First-principles data

r2SCAN+rVV10 run on a 5-atom Au cluster on hydroxylated monoclinic HfO2(-111), with 2.3 terminal OH and 2.3 bridging OH per nm², lowest heaped or upright form finished: shortest Au-Au distance in the cluster = 2.56 Å, closest contact with a surface O atom = 2.15 Å, q_B(cluster) = -0.23 e, cluster net spin magnetic moment from Hirshfeld analysis = 0.7 μB, adhesion energy relative to the free cluster frozen in its supported geometry (positive = bound) = 4.14 eV
r2SCAN+rVV10 run on vacancy-compensated Gd-doped ZrO2 in the antipolar Pbca structure, 12.5% Gd on cation sites, 3.12% V_O on O sites, film constrained in plane to the (111) net of the polar phase, biaxially strained by -2%, own lowest-energy orientation, alloy modeled by one Zr28Gd4O62 SQS (remark: not checked against measurements) finished: minimum pseudocubic lattice parameter = 5.094 Å, intermediate pseudocubic lattice constant = 5.129 Å, longest pseudocubic axis = 5.215 Å
DFT (PBEsol) run on β-Si3N4(0001) with NH2 and NH coverages of 6.0 and 6.0 nm⁻², band of the wag of NH2 bonded to Hf and Si (the higher in wavenumber of 2 such; one mode per cell) at the reacting site after the step N-H* + N-Hf(NH2)3* → (N)2Hf(NH2)2* + NH3 (earlier: HfCl4 binds at N-H and loses Cl as HCl, then NH3 replaces the grafted group's Cl with NH2, releasing HCl (three times)), computational cell 1.5 nm² in area (remark: such values missed their lab check in r2SCAN+rVV10; the product may have lower forms) finished: harmonic vibrational frequency = 844 cm^-1
HSE06 on r2SCAN geometries run on amorphous In-Ga-Zn oxide (In:Ga:Zn = 2:3:1), Ga atom (bonded to 4 O; to 5 O without the defect; 2.49 Å from the defect) at an O vacancy holding two H (charge 0; as two H on metals; the missing O was bonded to 2 In and 2 Ga; nearest metals Ga at 2.2 Å, In at 2.3 Å, In at 2.4 Å, Ga at 2.5 Å and In at 3.4 Å) (remark: such values missed their lab check; a learned potential made the glass; the sign means little, as η is near 1) finished: C_Q (e²qQ/h) of ⁷¹Ga = -14.9 MHz
r2SCAN meta-GGA run on 4H-SiC, titanium–silicon defect pair (TiSi–SiC), lowest formation energy configuration for each q (remark: not checked against measurements) finished: (1+/0) defect level above the top of the valence band = 0.39 eV, ∂(ε(+1/0) − E_VBM)/∂P = 4 meV/GPa, pressure coefficient of the (+1/0) transition level relative to the conduction band, as depth below the CBM = -2 meV/GPa
DFT (PBEsol) run on rutile TiO2 with 1 Sb for Ti and 1 N for O in 16 formula units, lowest arrangement found, stress-free, space group Cm, the ideal rutile cell's axes a ≤ b (remark: the same calculation in PBEsol on the r2SCAN+rVV10 structure missed its lab check) finished: ε_∞ along a = 7.09, high-frequency dielectric constant along b = 7.09, clamped-ion dielectric constant in the c direction = 8.53
r2SCAN+rVV10 run on vacuum-separated Hf0.5Zr0.5O2 (211) slab containing 5 cation planes and constructed from the antipolar orthorhombic structure (space group Pbca), indexed on a 10.0 × 5.2 × 5.1 Å cell, Hf and Zr in alternate planes, in-plane lattice relaxed, with areas as cut, bare (remark: the same calculation in HSE06 missed its lab check; the k-mesh can miss a band edge) finished: IE from the bulk valence band edge (higher-E_vac face) = 7.53 eV, bulk-referenced ionization potential on the side with the lower vacuum level = 7.47 eV
r2SCAN meta-GGA run on In-Zn-O in the amorphous phase (In:Zn at. ratio 5:1), In atom (bonded to 6 O; 3.28 Å from the defect) at interstitial H (charge +1; as a hydroxyl; nearest metals Zn at 2.3 Å, Zn at 2.3 Å, In at 2.5 Å, In at 2.6 Å and In at 2.7 Å) (remark: such values missed their lab check, which had only other elements; a learned potential made the glass) finished: ¹¹⁵In quadrupole coupling C_Q (eQV_zz/h) = -148 MHz, η_Q = 0.73
LC-ωPBE-D3(BJ)/SMD//B3LYP-D4 with no outer waters run on complexation of aqueous [Sb(C2H4NO2)(OH)2(H2O)] by C2H5NO2 to form [Sb(C2H4NO2)2(OH)(H2O)] with loss of H2O, ligand, in any protonation state: glycinate (remark: not checked against measurements, and ωB97M-V/SMD's mean absolute error on binding constants is 9.3 log units) finished: log10(K_eq) at T = 25 °C = -1.3
r2SCAN meta-GGA run on Ti diffusion along the Rh(111)/N-terminated TiN(111) coincidence interface, surface cell ratio 16:13, misorientation 13.9°, ε1 = -0.4% and ε2 = -0.4% in TiN (remark: this method missed its lab check; an idealized interface) finished: migration barrier of the Ti_Rh–V_Rh complex in the [-101] direction = 1.96 eV, migration barrier of the Ti_Rh–V_Rh complex in the [1-21] direction = 1.96 eV
HSE06 (relaxed in HSE06) run on H_i in a melt-quenched a-InGaZnO4 model, dT/dt = -270 K/ps during the quench, E_F − E_CBM = 0, Δμ = 0 with respect to ½H2 (remark: a learned potential made the glass; the activation energy is too high, to judge by measurements) finished: σ over samples of min E_f + E_m (long-range), charge +1 = 0.16 eV
r2SCAN+rVV10 run on CO adsorbed on GaN(0001), with three F for every four top Ga atoms, coverage 0.95 per nm², intact (remark: not checked against measurements; the slab has an unscreened polarization field) finished: adsorption energy (negative if bound) = -0.99 eV